Simulation summary

Crystal; Space group; System; Theory; Remark; Result; expt.
Fe2GaC; C2/m; -; DFT-r2SCAN; not the ground state; "D_calc 7.609 g/cm³; avg. NN distance r_NN 2.094 Å; unit-cell edge length a 4.872 Å; length of lattice vector b 2.813 Å; lattice constant c 6.369 Å; angle between the a and c axes of the conventional cell 104.7 degrees"; -
GaAl2PN2; P3m1; -; DFT-PBEsol; -; "D_calc 3.714 g/cm³; avg. NN distance r_NN 1.991 Å; unit-cell edge length a 3.335 Å; lattice constant c 8.480 Å; average distance from the N site to its 4 nearest neighbors 1.987 Å"; -
Ag5InO4; P2/m; -; DFT-r2SCAN; -; "D_calc 8.594 g/cm³; avg. NN distance r_NN 2.231 Å; unit-cell edge length a 5.463 Å; length of lattice vector b 3.205 Å; lattice constant c 7.931 Å; angle between the a and c axes of the conventional cell 92.08 degrees"; -
LaY3Se6; Fdd2; -; DFT-HSE06; -; "D_calc 4.806 g/cm³; avg. NN distance r_NN 2.856 Å; unit-cell edge length a 8.270 Å; length of lattice vector b 11.65 Å; lattice constant c 25.23 Å; average nearest-neighbor distance around La (CN = 6) 2.983 Å"; -
MgYZn2Al; I-4m2; -; DFT-r2SCAN; -; "D_calc 4.625 g/cm³; avg. NN distance r_NN 2.639 Å; unit-cell edge length a 4.195 Å; lattice constant c 11.05 Å; average distance from the Al site to its 8 nearest neighbors 2.795 Å"; -
Ni3Sb; P63/mmc; -; DFT-r2SCAN; -; "D_calc 9.844 g/cm³; avg. NN distance r_NN 2.566 Å; unit-cell edge length a 5.234 Å; lattice constant c 4.236 Å; average nearest-neighbor distance around Sb (CN = 12) 2.621 Å"; -
Mg3CuNi2In3; P-62m; -; DFT-r2SCAN; -; "D_calc 6.511 g/cm³; avg. NN distance r_NN 2.695 Å; unit-cell edge length a 7.430 Å; lattice constant c 3.192 Å; average distance from the Cu site to its 11 nearest neighbors 2.780 Å"; -
ZnGeS2; R3m; -; r2SCAN+rVV10; -; "D_calc 4.032 g/cm³; avg. NN distance r_NN 2.377 Å; unit-cell edge length a 3.744 Å; lattice constant c 20.57 Å; average S-site bond length (first coordination sphere) 2.405 Å"; -
Ti2WAl9; Fmmm; -; DFT-r2SCAN; -; "D_calc 4.733 g/cm³; avg. NN distance r_NN 2.684 Å; unit-cell edge length a 5.382 Å; length of lattice vector b 8.442 Å; lattice constant c 16.14 Å; average distance from the W site to its 12 nearest neighbors 2.791 Å"; -
KSrMgIn; F-43m; -; DFT-r2SCAN; -; "D_calc 3.042 g/cm³; avg. NN distance r_NN 3.612 Å; unit-cell edge length a 8.342 Å; average distance from the K site to its 8 nearest neighbors 3.612 Å"; -
SrAl2; I41/amd; -; DFT-r2SCAN; -; "D_calc 2.841 g/cm³; avg. NN distance r_NN 2.918 Å; unit-cell edge length a 4.562 Å; lattice constant c 15.90 Å; average distance from the Al site to its 3 nearest neighbors 2.642 Å"; SrAl2 (orthorhombic, Imma): density = 3.12 g/cm³
Al3CuNi2; Imma; -; DFT-PBEsol; -; "D_calc 5.169 g/cm³; avg. NN distance r_NN 2.429 Å; unit-cell edge length a 8.060 Å; length of lattice vector b 8.584 Å; lattice constant c 4.864 Å; average nearest-neighbor distance around Cu (CN = 10) 2.465 Å"; -
GePbN2O; Cm; -; DFT-r2SCAN; -; "D_calc 6.387 g/cm³; avg. NN distance r_NN 1.869 Å; unit-cell edge length a 11.04 Å; length of lattice vector b 3.286 Å; lattice constant c 5.281 Å; angle between the a and c axes of the conventional cell 118.5 degrees"; -
LaTi2Si2C; P4/mmm; -; DFT-r2SCAN; -; "D_calc 4.935 g/cm³; avg. NN distance r_NN 2.342 Å; unit-cell edge length a 4.203 Å; lattice constant c 5.768 Å; average distance from the Ti site to its 2 nearest neighbors 2.102 Å"; -
Pd2GeSi; Fm-3m; -; DFT-r2SCAN; -; "D_calc 8.805 g/cm³; avg. NN distance r_NN 2.678 Å; unit-cell edge length a 6.185 Å; average distance from the Pd site to its 8 nearest neighbors 2.678 Å"; -
CrVO4-type GaPO4; -; -; DFT-r2SCAN; -; "D_calc 4.425 g/cm³; avg. NN distance r_NN 1.589 Å; unit-cell edge length a 5.188 Å; length of lattice vector b 7.677 Å; lattice constant c 6.207 Å; average distance from the Ga site to its 6 nearest neighbors 1.996 Å"; GaPO4 (P3121): density = 3570 kg/m³
PtAg3; C2/m; -; DFT-r2SCAN; -; "D_calc 12.95 g/cm³; avg. NN distance r_NN 2.843 Å; unit-cell edge length a 9.510 Å; length of lattice vector b 2.856 Å; lattice constant c 4.969 Å; angle between the a and c axes of the conventional cell 99.84 degrees"; -
B3PAsSb; Imm2; -; DFT-r2SCAN; -; "D_calc 5.013 g/cm³; avg. NN distance r_NN 2.071 Å; unit-cell edge length a 3.427 Å; length of lattice vector b 3.430 Å; lattice constant c 14.66 Å; average distance from the B site to its 4 nearest neighbors 2.108 Å"; -
GdLuCo2Si2; Imma; -; DFT-PBEsol; -; "D_calc 8.518 g/cm³; avg. NN distance r_NN 2.491 Å; unit-cell edge length a 5.465 Å; length of lattice vector b 5.468 Å; lattice constant c 13.21 Å; average nearest-neighbor distance around Gd (CN = 18) 3.309 Å"; -
SrCaZrPbO6; R3; -; DFT-PBEsol; -; "D_calc 6.225 g/cm³; avg. NN distance r_NN 2.155 Å; unit-cell edge length a 5.791 Å; lattice constant c 14.39 Å; average nearest-neighbor distance around Ca (CN = 6) 2.405 Å; average nearest-neighbor distance around Sr (CN = 6) 2.574 Å"; -
In2AlGaB2P6; P1; -; DFT-HSE06; -; "D_calc 3.990 g/cm³; avg. NN distance r_NN 2.148 Å; unit-cell edge length a 6.475 Å; length of lattice vector b 6.479 Å; lattice constant c 6.539 Å; average nearest-neighbor distance around Ga (CN = 4) 2.356 Å"; -
Ba2LaPt3Sn3; R32; -; DFT-r2SCAN; -; "D_calc 8.924 g/cm³; avg. NN distance r_NN 2.939 Å; unit-cell edge length a 8.068 Å; lattice constant c 13.42 Å; average nearest-neighbor distance around Ba (CN = 12) 3.500 Å; average nearest-neighbor distance around La (CN = 12) 3.492 Å"; -
Au3InAl2; P4/mmm; -; DFT-r2SCAN; -; "D_calc 11.69 g/cm³; avg. NN distance r_NN 2.754 Å; unit-cell edge length a 3.051 Å; lattice constant c 11.60 Å; average Au-site bond length (first coordination sphere) 2.995 Å"; -
Mn8FeCoGa2; P-1; -; DFT-PBEsol; doubtful; "D_calc 8.606 g/cm³; avg. NN distance r_NN 2.408 Å; unit-cell edge length a 4.364 Å; length of lattice vector b 5.490 Å; lattice constant c 6.139 Å; average nearest-neighbor distance around Fe (CN = 12) 2.484 Å"; -
VF5; Cc; at 1 GPa; r2SCAN+D3(BJ); -; "D_calc 3.108 g/cm³; avg. NN distance r_NN 1.720 Å; longest F bond length in the first coordination shell 1.734 Å"; -
InGa4SbP4; Cm; -; DFT-r2SCAN; -; "D_calc 4.649 g/cm³; avg. NN distance r_NN 2.402 Å; unit-cell edge length a 20.82 Å; length of lattice vector b 4.008 Å; lattice constant c 5.685 Å; angle between the a and c axes of the conventional cell 105.7 degrees"; -
CaAg2GaGe; I4mm; -; DFT-PBEsol; -; "D_calc 6.646 g/cm³; avg. NN distance r_NN 2.665 Å; unit-cell edge length a 4.341 Å; lattice constant c 10.56 Å; average distance from the Ca site to its 16 nearest neighbors 3.359 Å"; -
BaPbSn2F8; Imm2; -; DFT-PBEsol; -; "D_calc 5.679 g/cm³; avg. NN distance r_NN 2.319 Å; unit-cell edge length a 6.082 Å; length of lattice vector b 11.60 Å; lattice constant c 6.082 Å; average nearest-neighbor distance around Ba (CN = 8) 2.653 Å"; -
V4B2SnGe; P-6m2; -; DFT-r2SCAN; -; "D_calc 6.627 g/cm³; avg. NN distance r_NN 2.254 Å; unit-cell edge length a 3.098 Å; lattice constant c 12.56 Å; average distance from the V site to its 3 nearest neighbors 2.105 Å"; -
BaSr2O3; Cmcm; -; DFT-r2SCAN; -; "D_calc 5.510 g/cm³; avg. NN distance r_NN 2.557 Å; unit-cell edge length a 10.96 Å; length of lattice vector b 6.261 Å; lattice constant c 6.333 Å; average nearest-neighbor distance around Ba (CN = 6) 2.694 Å"; -
TaZr2; I4/mmm; -; DFT-r2SCAN; -; "D_calc 9.185 g/cm³; avg. NN distance r_NN 3.012 Å; unit-cell edge length a 3.012 Å; lattice constant c 14.48 Å; average distance from the Ta site to its 12 nearest neighbors 3.046 Å"; -
Na2Pd3Se4; Fmmm; -; DFT-HSE06; -; "D_calc 5.386 g/cm³; avg. NN distance r_NN 2.618 Å; unit-cell edge length a 5.998 Å; length of lattice vector b 11.44 Å; lattice constant c 12.24 Å; average distance from the Na site to its 17 nearest neighbors 3.621 Å"; -